formula; space group; functional; V/N [A^3/atom]
tetragonal Cu2O5RbTa; P4/mmm; r2SCAN+rVV10; 13.9